Crystal  Space group  System  Functional  Remark  Result
PdSbZr  No. 62  DFT-r2SCAN optimised structure, b_0 < a_0 < c_0  r2SCAN + spin-orbit coupling  -  G/A (ballistic) across (001) 0.252 ×10¹⁵ S/m²; G/A (ballistic) across (100) 0.303 ×10¹⁵ S/m²; G/A (ballistic) across (010) 0.222 ×10¹⁵ S/m²; G/A (ballistic) across (110) 0.247 ×10¹⁵ S/m²; G/A (ballistic) across (101) 0.306 ×10¹⁵ S/m²; G/A (ballistic) across (011) 0.229 ×10¹⁵ S/m²
B2Mo2Ta  No. 127  r2SCAN-optimized geometry  r2SCAN + spin-orbit coupling  -  G/A (ballistic) across (001) 0.550 ×10¹⁵ S/m²; G/A (ballistic) across (100) 0.668 ×10¹⁵ S/m²; G/A (ballistic) across (110) 0.628 ×10¹⁵ S/m²; G/A (ballistic) across (101) 0.583 ×10¹⁵ S/m²; G/A (ballistic) across (111) 0.601 ×10¹⁵ S/m²
beta-MgPd3  -  -  LAK  not checked against measurements  G/A (ballistic) across (001) 0.832 ×10¹⁵ S/m²; G/A (ballistic) across (110) 0.884 ×10¹⁵ S/m²; G/A (ballistic) across (111) 0.886 ×10¹⁵ S/m²; ⟨G/A⟩ in the ballistic limit, averaged over all plane normals 0.869 ×10¹⁵ S/m²
K2Hg7  P-3m1  r2SCAN structure  hybrid DFT (HSE06)  -  G/A (ballistic) across (0001) 0.298 ×10¹⁵ S/m²; G/A (ballistic) across (10-10) 0.323 ×10¹⁵ S/m²; G/A (ballistic) across (11-20) 0.332 ×10¹⁵ S/m²; G/A (ballistic) across (10-11) 0.334 ×10¹⁵ S/m²
HgIn  R-3m  r2SCAN structure  r2SCAN + spin-orbit coupling  -  G/A (ballistic) across (0001) 0.948 ×10¹⁵ S/m²; G/A (ballistic) across (10-10) 0.858 ×10¹⁵ S/m²; G/A (ballistic) across (11-20) 0.835 ×10¹⁵ S/m²; G/A (ballistic) across (10-11) 0.868 ×10¹⁵ S/m²
LuSn2  No. 63  r²SCAN geometry, c < a < b setting  DFT (r2SCAN)  -  G/A (ballistic) across (001) 0.586 ×10¹⁵ S/m²; G/A (ballistic) across (100) 0.492 ×10¹⁵ S/m²; G/A (ballistic) across (010) 0.418 ×10¹⁵ S/m²; G/A (ballistic) across (110) 0.486 ×10¹⁵ S/m²; G/A (ballistic) across (101) 0.526 ×10¹⁵ S/m²; G/A (ballistic) across (011) 0.586 ×10¹⁵ S/m²
B4LaOs4  No. 86  r2SCAN-optimized geometry  DFT (PBEsol)  -  G/A (ballistic) across (001) 0.429 ×10¹⁵ S/m²; G/A (ballistic) across (100) 0.336 ×10¹⁵ S/m²; G/A (ballistic) across (110) 0.338 ×10¹⁵ S/m²; G/A (ballistic) across (101) 0.408 ×10¹⁵ S/m²; G/A (ballistic) across (111) 0.394 ×10¹⁵ S/m²
δ-Ni3Ta  -  r2SCAN-optimized geometry with lattice parameters a < c < b  DFT (r2SCAN)  -  G/A (ballistic) across (111) 0.544 ×10¹⁵ S/m²
Cu4Nb5Si4  No. 87  r2SCAN-optimized geometry  LAK  -  G/A (ballistic) across (001) 0.299 ×10¹⁵ S/m²; G/A (ballistic) across (100) 0.246 ×10¹⁵ S/m²; G/A (ballistic) across (110) 0.250 ×10¹⁵ S/m²; G/A (ballistic) across (101) 0.294 ×10¹⁵ S/m²; G/A (ballistic) across (111) 0.289 ×10¹⁵ S/m²
LiS2Sn  No. 166  r2SCAN-optimized geometry  LAK  the lattice has imaginary phonons at 295 K in one or more functionals  G/A (ballistic) across (0001) 0.336 ×10¹⁵ S/m²; G/A (ballistic) across (10-10) 0.376 ×10¹⁵ S/m²; G/A (ballistic) across (11-20) 0.374 ×10¹⁵ S/m²; G/A (ballistic) across (10-11) 0.370 ×10¹⁵ S/m²
I2La2Te  No. 166  r2SCAN-optimized geometry  hybrid DFT (HSE06)  without dispersion, so weakly bound layers or chains may lie too far apart  G/A (ballistic) across (0001) 0.0129 ×10¹⁵ S/m²; G/A (ballistic) across (10-10) 0.252 ×10¹⁵ S/m²; G/A (ballistic) across (11-20) 0.249 ×10¹⁵ S/m²; G/A (ballistic) across (10-11) 0.250 ×10¹⁵ S/m²
AuCuSn  No. 139  -  DFT (r2SCAN)  not checked against measurements  G/A (ballistic) across (001) 0.526 ×10¹⁵ S/m²; G/A (ballistic) across (100) 0.758 ×10¹⁵ S/m²; G/A (ballistic) across (110) 0.727 ×10¹⁵ S/m²; G/A (ballistic) across (101) 0.758 ×10¹⁵ S/m²; G/A (ballistic) across (111) 0.729 ×10¹⁵ S/m²; ⟨G/A⟩ in the ballistic limit, averaged over all plane normals 0.690 ×10¹⁵ S/m²
D023 Al3Zr  I4/mmm  D023 structure  r2SCAN + spin-orbit coupling  not checked against measurements  G/A (ballistic) across (001) 0.291 ×10¹⁵ S/m²; G/A (ballistic) across (100) 0.432 ×10¹⁵ S/m²; G/A (ballistic) across (110) 0.429 ×10¹⁵ S/m²; G/A (ballistic) across (101) 0.429 ×10¹⁵ S/m²; G/A (ballistic) across (111) 0.426 ×10¹⁵ S/m²; ⟨G/A⟩ in the ballistic limit, averaged over all plane normals 0.389 ×10¹⁵ S/m²
TiSi2-type titanium digermanide  -  a < b < c  RPBE  not checked against measurements  G/A (ballistic) across (001) 0.469 ×10¹⁵ S/m²; G/A (ballistic) across (100) 0.563 ×10¹⁵ S/m²; G/A (ballistic) across (010) 0.487 ×10¹⁵ S/m²; G/A (ballistic) across (110) 0.543 ×10¹⁵ S/m²; G/A (ballistic) across (101) 0.533 ×10¹⁵ S/m²; G/A (ballistic) across (011) 0.518 ×10¹⁵ S/m²
PtSnSr  No. 62  DFT-r2SCAN optimised structure, b_0 < a_0 < c_0  r2SCAN + spin-orbit coupling  -  G/A (ballistic) across (111) 0.321 ×10¹⁵ S/m²
TiP-type zirconium monoarsenide  -  r2SCAN-optimized geometry  DFT (r2SCAN)  -  G/A (ballistic) across (0001) 0.219 ×10¹⁵ S/m²; G/A (ballistic) across (10-10) 0.300 ×10¹⁵ S/m²; G/A (ballistic) across (11-20) 0.306 ×10¹⁵ S/m²; G/A (ballistic) across (10-11) 0.296 ×10¹⁵ S/m²
IrLu3  No. 62  r²SCAN geometry, c < a < b setting  DFT (PBEsol)  -  G/A (ballistic) across (111) 0.277 ×10¹⁵ S/m²
LaNiZn  No. 189  r2SCAN-optimized geometry  LAK  -  G/A (ballistic) across (0001) 0.606 ×10¹⁵ S/m²; G/A (ballistic) across (10-10) 0.398 ×10¹⁵ S/m²; G/A (ballistic) across (11-20) 0.399 ×10¹⁵ S/m²; G/A (ballistic) across (10-11) 0.584 ×10¹⁵ S/m²
LuZn2  No. 74  relaxed using the r2SCAN functional, a the shortest axis and c the longest  LAK  -  G/A (ballistic) across (001) 0.438 ×10¹⁵ S/m²; G/A (ballistic) across (100) 0.577 ×10¹⁵ S/m²; G/A (ballistic) across (010) 0.525 ×10¹⁵ S/m²; G/A (ballistic) across (110) 0.577 ×10¹⁵ S/m²; G/A (ballistic) across (101) 0.560 ×10¹⁵ S/m²; G/A (ballistic) across (011) 0.508 ×10¹⁵ S/m²
CaZn11  No. 141  r2SCAN-optimized geometry  LAK  -  G/A (ballistic) across (001) 0.280 ×10¹⁵ S/m²; G/A (ballistic) across (100) 0.330 ×10¹⁵ S/m²; G/A (ballistic) across (110) 0.322 ×10¹⁵ S/m²; G/A (ballistic) across (101) 0.307 ×10¹⁵ S/m²; G/A (ballistic) across (111) 0.316 ×10¹⁵ S/m²
Cd3Y  No. 225  r2SCAN-optimized geometry  r2SCAN + spin-orbit coupling  -  G/A (ballistic) across (001) 0.452 ×10¹⁵ S/m²; G/A (ballistic) across (110) 0.480 ×10¹⁵ S/m²; G/A (ballistic) across (111) 0.515 ×10¹⁵ S/m²
B2 YCd  Pm-3m  r2SCAN structure  r2SCAN + spin-orbit coupling  -  G/A (ballistic) across (001) 0.522 ×10¹⁵ S/m²; G/A (ballistic) across (110) 0.585 ×10¹⁵ S/m²; G/A (ballistic) across (111) 0.593 ×10¹⁵ S/m²
B2IrMo2  No. 58  r²SCAN geometry, c < a < b setting  DFT (r2SCAN)  -  G/A (ballistic) across (001) 0.463 ×10¹⁵ S/m²; G/A (ballistic) across (100) 0.425 ×10¹⁵ S/m²; G/A (ballistic) across (010) 0.579 ×10¹⁵ S/m²; G/A (ballistic) across (110) 0.516 ×10¹⁵ S/m²; G/A (ballistic) across (101) 0.456 ×10¹⁵ S/m²; G/A (ballistic) across (011) 0.484 ×10¹⁵ S/m²
SrHg  Pm-3m  r2SCAN structure  DFT (PBEsol)  -  G/A (ballistic) across (001) 0.468 ×10¹⁵ S/m²; G/A (ballistic) across (110) 0.519 ×10¹⁵ S/m²; G/A (ballistic) across (111) 0.543 ×10¹⁵ S/m²